First-principles data

[PBE] CoNi4Si10 (space group R-3m), -2% uniaxial strain along [0001]: mean transverse strain = 0.504 %
[r2SCAN] C40 CrSi2, -2.4% [0001] uniaxial strain: mean transverse strain = 0.554 %
[PBE] HfLi8O6 (space group R-3, rhombohedral), +2% [0001] uniaxial strain: mean transverse strain = -0.446 %
[r2SCAN] D019 Ti3Ga (space group P63/mmc), +0.75% uniaxial strain along [11-20]: mean transverse strain = -0.255 %
[LDA] RbFeMo2O8 (space group P-3m1), +3% uniaxial strain along [1-100]: mean transverse strain = -1.080 %
[r2SCAN] OsNbO4 (space group Cmmm, orthorhombic), -1% [100] uniaxial strain: mean transverse strain = 0.372 %
[PBEsol] ordered Hg0.5Zn0.5S0.375Te0.625 (space group P3m1, trigonal), +2.4% [1-100] uniaxial strain: mean transverse strain = -0.788 %
[PBEsol] CaCoNiP2 (space group I-4m2), +1.2% uniaxial strain along [001]: mean transverse strain = -0.295 %